Relaxed structures from a DFT study of Si on N's site next to Ti on Si's site in Si3N4 (P63/m)

They can include metastable forms and reference structures, such as a clean host or a free molecule. Learned potentials proposed many of the starting structures, and made any amorphous part.

A periodic cell (N95Si72Ti, net moment 1 μB), relaxed in DD-r2SCAN (24.8% exact exchange):
168
Lattice="0 -13.1054 0 11.3496 -6.5527 0 -3.7832 6.5527 11.5686" pbc="T T T"
N 8.583 -15.264 0.712
Si 5.369 -14.625 0.717
Si 9.978 -14.251 0.707
N 5.165 -12.917 0.71
N 1.366 -11.152 0.72
N 8.94 -11.116 0.724
Si -0.207 -10.445 0.714
N -0.003 -8.739 0.7
N 4.769 -8.741 0.731
Si 1.58 -8.073 0.714
N 1.412 -6.357 0.72
N 8.952 -6.338 0.729
N 5.16 -4.525 0.708
Si 3.563 -3.88 0.72
N 1.056 -2.197 0.703
N 3.786 -2.18 0.725
Si 2.418 -1.148 0.716
Si 7.344 -10.449 0.766
Si 9.157 -8.052 0.769
Si 6.112 -7.673 0.787
N 7.532 -8.699 0.941
N 10.101 -8.472 2.143
Si 5.996 -4.95 2.15
N 10.347 -17.495 2.165
Si 7.789 -15.743 2.165
N 6.207 -15.062 2.165
N 2.364 -13.325 2.169
N 9.952 -13.312 2.152
Si 5.161 -11.997 2.171
Si 2.188 -11.614 2.168
Si 9.77 -11.592 2.174
N 3.779 -10.966 2.171
N 6.563 -11.031 2.163
Si 3.973 -9.277 2.168
N 2.398 -8.551 2.161
N 5.949 -6.685 2.213
Si 1.377 -5.422 2.173
Si 8.949 -5.39 2.172
N 0.013 -4.381 2.159
N 2.772 -4.392 2.171
N 7.587 -4.348 2.159
Si 0.275 -2.688 2.157
N 8.586 -15.257 3.615
Si 5.371 -14.636 3.619
Si 9.985 -14.242 3.611
N 5.159 -12.933 3.617
N 1.365 -11.159 3.616
N 8.946 -11.17 3.613
Si -0.204 -10.445 3.613
Si 7.348 -10.394 3.615
N -0.004 -8.742 3.609
N 4.776 -8.729 3.613
Si 1.579 -8.073 3.612
Si 9.288 -8.112 3.616
Ti 6.987 -7.93 3.614
Si 4.574 -6.9 3.615
N 1.335 -6.364 3.616
N 8.93 -6.34 3.613
N 5.205 -4.461 3.616
Si 3.564 -3.882 3.618
N 1.063 -2.21 3.618
N 3.787 -2.184 3.621
Si 2.419 -1.154 3.62
N 5.949 -6.685 5.017
Si 5.162 -11.997 5.062
Si 2.188 -11.615 5.064
N 3.779 -10.966 5.06
N 6.563 -11.032 5.068
Si 3.974 -9.277 5.059
N 2.399 -8.551 5.062
N -1.398 -6.759 5.068
Si 1.377 -5.421 5.059
Si 8.948 -5.391 5.056
Si -1.58 -5.039 5.054
Si 5.996 -4.95 5.083
N 0.014 -4.38 5.073
N 2.772 -4.39 5.066
N 7.587 -4.349 5.07
Si 0.275 -2.687 5.078
Si 7.788 -2.638 5.065
N 6.205 -1.957 5.073
N -1.248 -1.918 5.089
N 2.365 -0.22 5.072
N -1.003 2.161 5.06
N 7.532 -8.699 6.291
Si 6.113 -7.673 6.443
N 8.58 -15.264 6.518
N 5.166 -12.918 6.524
N 1.367 -11.155 6.512
N 8.941 -11.113 6.503
Si -0.207 -10.447 6.51
Si 7.344 -10.449 6.464
N -0.003 -8.74 6.511
N 4.772 -8.744 6.495
Si 1.581 -8.073 6.508
Si 9.156 -8.053 6.462
Si -1.372 -7.699 6.51
N 1.415 -6.355 6.511
N 8.948 -6.34 6.497
N 5.159 -4.525 6.525
Si 3.563 -3.878 6.518
N 1.055 -2.195 6.534
N 3.785 -2.179 6.523
Si 5.369 -1.519 6.523
Si 2.417 -1.148 6.528
Si 5.16 -11.953 7.95
N 6.552 -10.92 7.933
N 6.139 -6.756 7.915
Si -1.588 -5.033 7.948
N -1.388 -1.961 7.928
Si -2.414 1.152 7.949
N 3.781 -10.926 7.955
Si 3.982 -9.221 7.953
N 2.408 -8.52 7.956
N -1.405 -6.751 7.954
Si 1.375 -5.402 7.955
Si 5.976 -5.03 7.954
N -0.002 -4.369 7.958
N 2.77 -4.384 7.966
N 7.563 -4.367 7.956
Si 0.202 -2.661 7.953
Si 7.771 -2.659 7.96
N 6.193 -1.961 7.974
N 2.38 -0.207 7.977
Si 2.199 1.507 7.959
N -1.016 2.163 7.952
N 7.558 -8.73 9.344
Si 7.354 -10.44 9.384
N -0.006 -8.735 9.4
N 4.792 -8.717 9.39
Si 1.58 -8.061 9.4
Si -1.382 -7.699 9.398
Si 6.181 -7.695 9.372
N 1.409 -6.343 9.403
N -2.42 -4.588 9.396
N 5.147 -4.59 9.403
Si 3.572 -3.888 9.416
N 0.997 -2.158 9.405
Si -2.206 -1.508 9.38
Si 5.364 -1.504 9.419
Si 2.395 -1.147 9.428
N -2.387 0.206 9.394
N 5.191 0.212 9.402
N 1.365 1.959 9.4
Si -0.212 2.661 9.399
N -2.78 4.393 9.404
N 3.777 -2.176 9.455
Si 5.157 -11.951 10.846
N 3.782 -10.92 10.841
N 6.552 -10.934 10.836
Si 3.992 -9.211 10.839
N 2.417 -8.513 10.839
N -1.407 -6.755 10.842
N 6.163 -6.754 10.827
Si -1.588 -5.042 10.841
Si 5.979 -5.035 10.848
N -0.005 -4.372 10.844
N 7.564 -4.37 10.843
Si 0.193 -2.667 10.842
N -1.383 -1.968 10.829
Si -2.411 1.147 10.845
Si 2.195 1.522 10.848
N -1.013 2.159 10.844
Si 1.375 -5.4 10.852
N 2.767 -4.365 10.866
Si 7.77 -2.662 10.851
N 6.179 -1.961 10.873
N 2.358 -0.205 10.884

A periodic cell (N95Si72Ti, charge +2, net moment 3 μB), relaxed in r2SCAN:
168
Lattice="0 -13.173 0 11.4081 -6.5865 0 -3.8027 6.5865 11.6245" pbc="T T T"
N 8.633 -15.349 0.735
Si 5.39 -14.694 0.724
Si 10.037 -14.332 0.733
N 5.212 -12.968 0.727
N 1.394 -11.176 0.722
N 8.978 -11.215 0.734
Si -0.212 -10.516 0.715
Si 7.4 -10.499 0.722
N 7.612 -8.786 0.729
N 4.84 -8.744 0.713
Si 1.583 -8.094 0.732
Si 9.203 -8.115 0.718
Si 6.251 -7.728 0.711
N 1.405 -6.382 0.738
N 8.985 -6.397 0.712
N 5.184 -4.607 0.722
Si 3.599 -3.911 0.718
N 1.02 -2.179 0.732
N 3.79 -2.187 0.746
Si 2.407 -1.145 0.726
N 0.007 -8.801 0.767
Si 2.247 -11.63 2.138
Si 4.092 -9.283 2.148
N 10.387 -17.676 2.159
Si 7.812 -15.844 2.178
N 6.226 -15.148 2.179
N 10.041 -13.383 2.192
N 2.348 -13.343 2.196
Si 5.215 -12.032 2.176
Si 9.814 -11.658 2.181
N 3.833 -10.976 2.191
N 6.581 -10.977 2.182
N 2.471 -8.567 2.211
N 10.037 -8.554 2.18
N 6.199 -6.78 2.176
Si 8.943 -5.472 2.165
Si 1.362 -5.438 2.229
Si 6.017 -5.051 2.171
N 2.825 -4.452 2.196
N -0.007 -4.39 2.19
N 7.604 -4.387 2.183
Si 0.209 -2.673 2.18
N 8.62 -15.353 3.635
Si 5.407 -14.684 3.632
Si 10.01 -14.324 3.635
N 5.228 -12.964 3.632
N 8.974 -11.222 3.634
N 1.446 -10.915 3.632
Si -0.366 -10.573 3.633
Si 7.404 -10.505 3.633
Si 1.573 -8.98 3.634
N -0.088 -8.874 3.635
N 7.612 -8.792 3.634
N 4.793 -8.658 3.634
Si 9.205 -8.117 3.634
Si 6.281 -7.715 3.634
Ti 3.028 -6.776 3.635
N 8.974 -6.399 3.634
N 5.163 -4.633 3.636
Si 3.601 -3.86 3.635
N 1.03 -2.186 3.632
N 3.8 -2.16 3.632
Si 2.407 -1.14 3.631
Si 1.363 -5.438 5.041
Si 5.215 -12.032 5.088
Si 2.246 -11.63 5.125
N 3.833 -10.976 5.073
N 6.582 -10.977 5.085
Si 4.091 -9.283 5.12
N 2.471 -8.567 5.059
N -1.368 -6.797 5.079
N 6.2 -6.781 5.092
Si 8.943 -5.472 5.103
Si -1.594 -5.072 5.086
Si 6.017 -5.051 5.1
N 2.825 -4.452 5.074
N -0.007 -4.39 5.078
N 7.604 -4.387 5.087
Si 0.209 -2.673 5.084
Si 7.812 -2.672 5.092
N -1.371 -1.968 5.088
N 6.226 -1.975 5.085
N 2.347 -0.17 5.067
N -1.021 2.084 5.107
N 8.633 -15.35 6.535
N 5.212 -12.969 6.536
N 1.393 -11.174 6.54
N 8.978 -11.216 6.534
Si 7.401 -10.499 6.544
N 0.006 -8.8 6.504
N 7.612 -8.786 6.539
Si 1.582 -8.093 6.538
Si 9.202 -8.116 6.55
Si -1.373 -7.746 6.539
N 1.404 -6.381 6.533
N 5.183 -4.609 6.55
N 1.02 -2.179 6.532
N 3.79 -2.187 6.517
Si 5.391 -1.522 6.54
Si 2.407 -1.145 6.536
Si -0.214 -10.515 6.55
N 4.839 -8.744 6.555
Si 6.252 -7.728 6.557
N 8.986 -6.398 6.556
Si 3.6 -3.911 6.551
Si 5.189 -12.017 7.992
N 3.809 -10.97 7.982
N 6.589 -10.996 7.991
Si 4.015 -9.253 8.006
N 2.429 -8.549 7.981
N -1.398 -6.798 7.988
N 6.207 -6.786 8.004
Si 1.383 -5.43 7.99
Si -1.586 -5.072 7.987
Si 6.02 -5.062 8.006
N 0.002 -4.392 7.985
N 2.786 -4.41 7.992
N 7.611 -4.387 7.995
Si 0.213 -2.677 7.991
Si 7.818 -2.671 7.994
N -1.371 -1.974 8
N 6.23 -1.972 7.987
N 2.389 -0.196 7.983
Si -2.426 1.149 8.003
Si 2.22 1.528 8.003
N -1.014 2.163 7.994
Si 7.4 -10.501 9.442
N 0.002 -8.782 9.441
Si 1.593 -8.102 9.443
Si -1.38 -7.742 9.445
N 1.41 -6.379 9.445
N -2.422 -4.616 9.438
Si 3.595 -3.912 9.447
N 1.021 -2.171 9.44
N 3.804 -2.194 9.438
Si 5.397 -1.52 9.441
Si 2.425 -1.152 9.438
N 5.209 0.205 9.438
N 1.38 1.979 9.445
Si -0.209 2.675 9.448
N -2.781 4.411 9.446
N 4.823 -8.755 9.452
N 7.609 -8.785 9.458
Si 6.231 -7.741 9.455
N 5.179 -4.618 9.455
Si -2.208 -1.518 9.453
N -2.392 0.204 9.454
Si 5.179 -12.023 10.89
N 3.808 -10.972 10.898
N 6.593 -11.011 10.897
Si 4.015 -9.255 10.902
N 2.426 -8.557 10.899
N -1.412 -6.786 10.901
N 6.21 -6.797 10.91
Si 1.388 -5.43 10.894
Si -1.582 -5.061 10.882
Si 6.018 -5.071 10.904
N 0.007 -4.384 10.905
N 2.785 -4.408 10.9
N 7.607 -4.392 10.909
Si 0.213 -2.668 10.887
Si 7.818 -2.677 10.897
N -1.373 -1.965 10.915
N 6.235 -1.972 10.894
N 2.4 -0.198 10.889
Si -2.421 1.156 10.906
Si 2.218 1.527 10.893
N -1.017 2.176 10.902

A periodic cell (N95Si72Ti, charge +1), relaxed in r2SCAN:
168
Lattice="0 -13.173 0 11.4081 -6.5865 0 -3.8027 6.5865 11.6245" pbc="T T T"
N 8.622 -15.313 0.722
Si 5.385 -14.708 0.721
Si 10.039 -14.324 0.716
N 5.179 -12.992 0.711
N 1.367 -11.216 0.714
N 8.993 -11.202 0.743
Si -0.195 -10.477 0.692
N 0.002 -8.771 0.655
N 4.81 -8.779 0.724
Si 1.581 -8.099 0.688
Si 6.216 -7.744 0.702
N 1.419 -6.38 0.712
N 9.028 -6.357 0.735
N 5.196 -4.524 0.682
Si 3.587 -3.901 0.712
N 1.039 -2.201 0.716
N 3.792 -2.193 0.733
Si 2.418 -1.158 0.719
Si 7.399 -10.519 0.759
Si 9.208 -8.084 0.759
N 7.608 -8.786 0.857
N 6.193 -6.654 2.003
N 10.409 -17.502 2.145
Si 3.938 -9.321 2.133
N 2.379 -8.584 2.139
Si 6.071 -4.954 2.101
Si 7.837 -15.783 2.184
N 6.227 -15.146 2.182
N 2.378 -13.404 2.181
N 10.052 -13.39 2.167
Si 5.137 -12.07 2.168
Si 2.178 -11.688 2.171
Si 9.851 -11.679 2.172
N 6.581 -11.117 2.171
N 3.771 -11.026 2.153
N 10.11 -8.502 2.183
Si 1.4 -5.448 2.172
Si 9.031 -5.353 2.154
N 0.022 -4.403 2.179
N 2.815 -4.446 2.173
N 7.65 -4.32 2.181
Si 0.252 -2.695 2.173
N 8.624 -15.275 3.638
Si 5.392 -14.713 3.635
Si 10.056 -14.309 3.637
N 5.139 -13.01 3.628
N 9.011 -11.317 3.632
N 1.356 -11.225 3.626
Si -0.204 -10.477 3.623
N 0.009 -8.771 3.628
N 4.584 -8.813 3.631
Si 1.596 -8.121 3.626
Ti 5.48 -7.19 3.646
N 1.454 -6.394 3.631
N 9.193 -6.221 3.619
N 5.203 -4.701 3.631
Si 3.601 -3.949 3.633
N 1.077 -2.233 3.623
N 3.822 -2.241 3.637
Si 2.447 -1.185 3.625
Si 7.377 -10.767 3.656
Si 9.431 -7.918 3.654
Si 7.389 -8.61 4.151
Si 5.111 -12.112 5.109
Si 2.17 -11.692 5.082
N 6.589 -11.247 5.123
N 3.768 -11.037 5.112
Si 3.931 -9.334 5.121
N 2.382 -8.584 5.114
N -1.36 -6.799 5.107
Si 1.407 -5.454 5.091
Si 9.022 -5.346 5.085
Si -1.547 -5.089 5.09
N 0.032 -4.404 5.084
N 2.819 -4.446 5.099
N 7.642 -4.313 5.087
Si 0.299 -2.703 5.092
Si 7.837 -2.602 5.093
N 6.223 -1.971 5.096
N -1.201 -1.87 5.103
N 2.376 -0.235 5.075
N -1.003 2.252 5.1
Si 6.048 -4.906 5.178
N 6.094 -6.59 5.324
N 7.582 -8.775 6.157
N 1.363 -11.218 6.538
N 9.005 -11.183 6.528
Si 7.389 -10.591 6.492
N 4.809 -8.798 6.541
Si 9.263 -8.058 6.479
N 9.007 -6.353 6.514
N 3.79 -2.193 6.544
Si 2.427 -1.154 6.543
N 8.62 -15.307 6.557
N 5.142 -13.015 6.578
Si -0.2 -10.476 6.555
N 0.001 -8.771 6.582
Si 1.581 -8.103 6.565
Si -1.369 -7.734 6.562
Si 6.147 -7.703 6.575
N 1.422 -6.382 6.552
N 5.196 -4.472 6.609
Si 3.574 -3.892 6.569
N 1.073 -2.224 6.558
Si 5.383 -1.55 6.567
N -1.393 -1.971 7.949
Si 5.17 -12.029 7.995
N 3.798 -10.983 8.001
N 6.587 -10.993 7.962
Si 4.002 -9.272 8.014
N 2.428 -8.558 8.006
N -1.406 -6.782 8.006
N 6.182 -6.793 8.03
Si 1.382 -5.432 8.003
Si -1.586 -5.064 7.996
Si 6.015 -5.045 8.022
N -0.001 -4.393 7.989
N 2.783 -4.415 8.015
N 7.609 -4.385 7.993
Si 0.211 -2.684 7.98
Si 7.815 -2.663 8.002
N 6.23 -1.969 8.017
N 2.383 -0.206 7.985
Si -2.419 1.168 7.989
Si 2.204 1.514 7.987
N -1.022 2.185 7.993
N 7.601 -8.779 9.343
Si 7.397 -10.499 9.42
N -2.429 -4.609 9.438
N 1.005 -2.176 9.43
Si -2.214 -1.512 9.413
Si 2.41 -1.158 9.428
N -2.394 0.208 9.431
N 1.373 1.972 9.433
Si -0.21 2.678 9.445
N -0.002 -8.779 9.457
N 4.822 -8.771 9.456
Si 1.589 -8.104 9.456
Si -1.384 -7.74 9.452
Si 6.213 -7.744 9.463
N 1.41 -6.379 9.451
N 5.175 -4.613 9.47
Si 3.591 -3.912 9.467
N 3.797 -2.194 9.472
Si 5.392 -1.517 9.465
N 5.22 0.209 9.452
N -2.788 4.416 9.452
Si 5.191 -12.009 10.895
N 3.806 -10.978 10.902
N 6.587 -10.98 10.873
Si 4.009 -9.26 10.907
N 2.429 -8.556 10.9
N -1.417 -6.79 10.899
N 6.208 -6.787 10.899
Si 1.378 -5.433 10.903
Si -1.592 -5.069 10.891
Si 6.017 -5.065 10.909
N -0.003 -4.391 10.888
N 2.784 -4.406 10.923
N 7.605 -4.39 10.895
Si 0.203 -2.676 10.88
Si 7.811 -2.674 10.901
N -1.383 -1.973 10.864
N 6.22 -1.968 10.923
N 2.385 -0.214 10.869
Si -2.421 1.158 10.888
Si 2.213 1.519 10.878
N -1.018 2.171 10.892

A periodic cell (N95Si72Ti, net moment 1 μB), relaxed in r2SCAN:
168
Lattice="0 -13.173 0 11.4081 -6.5865 0 -3.8027 6.5865 11.6245" pbc="T T T"
N 8.627 -15.341 0.715
Si 5.397 -14.7 0.72
Si 10.029 -14.323 0.711
N 5.191 -12.984 0.713
N 1.372 -11.209 0.724
N 8.986 -11.175 0.727
Si -0.208 -10.499 0.717
N -0.003 -8.783 0.703
N 4.793 -8.786 0.734
Si 1.589 -8.115 0.716
N 1.419 -6.39 0.723
N 8.999 -6.37 0.733
N 5.186 -4.551 0.712
Si 3.581 -3.901 0.724
N 1.062 -2.208 0.707
N 3.805 -2.192 0.729
Si 2.43 -1.155 0.719
Si 7.382 -10.506 0.769
Si 9.205 -8.093 0.776
Si 6.145 -7.715 0.791
N 7.571 -8.747 0.946
N 10.401 -17.585 2.175
Si 7.829 -15.822 2.175
N 6.239 -15.138 2.175
N 2.376 -13.393 2.18
N 10.003 -13.38 2.163
Si 5.187 -12.059 2.181
Si 2.198 -11.674 2.179
Si 9.819 -11.651 2.185
N 6.596 -11.09 2.173
N 3.798 -11.022 2.181
Si 3.994 -9.324 2.178
N 2.411 -8.595 2.171
N 10.154 -8.514 2.155
N 5.987 -6.721 2.224
Si 1.383 -5.449 2.183
Si 8.995 -5.417 2.182
Si 6.029 -4.976 2.16
N 0.013 -4.403 2.17
N 2.787 -4.417 2.182
N 7.627 -4.369 2.169
Si 0.276 -2.701 2.169
N 8.629 -15.333 3.633
Si 5.399 -14.71 3.636
Si 10.036 -14.315 3.628
N 5.185 -12.999 3.634
N 1.371 -11.217 3.634
N 8.989 -11.225 3.631
Si -0.206 -10.499 3.63
Si 7.382 -10.442 3.632
N -0.005 -8.787 3.627
N 4.805 -8.775 3.63
Si 9.326 -8.152 3.633
Si 1.586 -8.115 3.629
Ti 7.015 -7.965 3.632
Si 4.587 -6.934 3.632
N 1.344 -6.397 3.633
N 8.977 -6.368 3.631
N 5.232 -4.484 3.634
Si 3.583 -3.9 3.635
N 1.07 -2.222 3.635
N 3.807 -2.194 3.638
Si 2.431 -1.159 3.638
N 5.988 -6.721 5.041
Si 5.188 -12.059 5.087
Si 2.199 -11.675 5.089
N 6.597 -11.09 5.093
N 3.798 -11.022 5.085
Si 3.995 -9.325 5.084
N 2.412 -8.595 5.086
N -1.406 -6.792 5.092
Si 1.384 -5.448 5.083
Si 8.994 -5.417 5.08
Si -1.589 -5.064 5.077
Si 6.029 -4.976 5.107
N 0.014 -4.403 5.097
N 2.787 -4.415 5.09
N 7.626 -4.369 5.095
Si 0.276 -2.7 5.101
Si 7.828 -2.649 5.09
N 6.238 -1.966 5.098
N -1.254 -1.927 5.111
N 2.377 -0.221 5.097
N -1.008 2.173 5.085
N 7.571 -8.747 6.321
N 1.373 -11.213 6.544
N 8.987 -11.172 6.534
Si -0.207 -10.5 6.541
Si 7.382 -10.506 6.496
N -0.003 -8.784 6.543
N 4.797 -8.788 6.527
Si 1.59 -8.114 6.539
Si 9.204 -8.094 6.49
Si -1.379 -7.738 6.542
Si 6.146 -7.714 6.474
N 1.423 -6.388 6.542
N 8.994 -6.372 6.529
Si 3.581 -3.9 6.549
N 8.624 -15.341 6.55
N 5.192 -12.985 6.556
N 5.185 -4.551 6.555
N 1.061 -2.206 6.565
N 3.805 -2.191 6.555
Si 5.396 -1.527 6.555
Si 2.43 -1.155 6.56
Si 5.186 -12.016 7.989
N 3.8 -10.982 7.994
N 6.586 -10.979 7.972
Si 4.003 -9.268 7.991
N 2.421 -8.563 7.994
N -1.412 -6.786 7.992
N 6.171 -6.792 7.954
Si 1.383 -5.431 7.994
Si -1.596 -5.059 7.986
Si 6.007 -5.057 7.992
N -0.001 -4.391 7.996
N 2.785 -4.408 8.004
N 7.602 -4.39 7.995
Si 0.203 -2.675 7.99
Si 7.811 -2.672 7.999
N -1.394 -1.97 7.964
N 6.226 -1.971 8.013
N 2.392 -0.208 8.015
Si -2.426 1.158 7.988
Si 2.21 1.515 7.998
N -1.021 2.174 7.991
Si 7.392 -10.495 9.429
N -0.006 -8.78 9.446
N 4.817 -8.761 9.436
N 7.597 -8.775 9.388
Si 1.588 -8.103 9.445
Si -1.389 -7.739 9.444
Si 6.213 -7.735 9.418
N 1.416 -6.376 9.448
N -2.432 -4.612 9.441
N 5.174 -4.615 9.448
N 1.002 -2.169 9.449
Si -2.217 -1.516 9.424
N -2.399 0.207 9.439
N 5.217 0.212 9.448
N 1.372 1.969 9.446
Si -0.213 2.674 9.445
Si 3.59 -3.909 9.461
N 3.796 -2.189 9.502
Si 5.392 -1.512 9.466
Si 2.407 -1.153 9.473
N -2.795 4.416 9.45
Si 5.184 -12.013 10.899
N 3.802 -10.976 10.894
N 6.586 -10.991 10.889
Si 4.012 -9.259 10.891
N 2.43 -8.556 10.891
N -1.414 -6.79 10.894
N 6.195 -6.789 10.879
Si 1.382 -5.429 10.904
Si -1.596 -5.069 10.893
Si 6.01 -5.061 10.9
N -0.005 -4.394 10.896
N 2.782 -4.39 10.918
N 7.603 -4.392 10.896
Si 0.194 -2.681 10.894
Si 7.809 -2.676 10.905
N -1.389 -1.977 10.881
N 6.212 -1.97 10.927
N 2.37 -0.207 10.936
Si -2.423 1.152 10.897
Si 2.207 1.528 10.901
N -1.018 2.169 10.896
